[r2SCAN] CaBi2O3(TeO3) (space group R3): rigidity modulus = 11.8 GPa, Young's modulus E = 32.5 GPa, Poisson coefficient = 0.37, calculated density = 7.15 g/cm3, bulk modulus B = 30.2 GPa, universal anisotropic index = 37
[r2SCAN] CaLa3Zn2 (space group Pmc21): rigidity modulus = 16.4 GPa, Young's modulus E = 42.2 GPa, Poisson coefficient = 0.29, calculated density = 5.46 g/cm3, bulk modulus B = 32.8 GPa, universal anisotropic index = 0.54
[r2SCAN] VGaAl (space group I4/mmm, tetragonal): rigidity modulus = 55.2 GPa, Young's modulus E = 144 GPa, Poisson coefficient = 0.31, calculated density = 5.37 g/cm3, bulk modulus B = 124 GPa, universal anisotropic index = 3.3
[r2SCAN+rVV10] BaHfS3 (space group Pm-3m, cubic): rigidity modulus = 48.4 GPa, Young's modulus E = 122 GPa, Poisson coefficient = 0.26, calculated density = 5.55 g/cm3, bulk modulus B = 83.8 GPa, universal anisotropic index = 0.32
[r2SCAN] EuGe (space group Cmcm, orthorhombic): rigidity modulus = 34.7 GPa, Young's modulus E = 84.8 GPa, Poisson coefficient = 0.22, calculated density = 7.13 g/cm3, bulk modulus B = 50.7 GPa, universal anisotropic index = 0.48
[r2SCAN] Zr6RhSe2 (space group P-62m): rigidity modulus = 64.2 GPa, Young's modulus E = 165 GPa, Poisson coefficient = 0.29, calculated density = 7.47 g/cm3, bulk modulus B = 128 GPa, universal anisotropic index = 0.05
[r2SCAN] ZrRhPtIn (space group I-4m2, tetragonal): rigidity modulus = 65.5 GPa, Young's modulus E = 175 GPa, Poisson coefficient = 0.34, calculated density = 12.1 g/cm3, bulk modulus B = 181 GPa, universal anisotropic index = 1.0
[r2SCAN] YIrPdGe2 (space group I-4m2): rigidity modulus = 41.8 GPa, Young's modulus E = 114 GPa, Poisson coefficient = 0.36, calculated density = 9.92 g/cm3, bulk modulus B = 137 GPa, universal anisotropic index = 1.0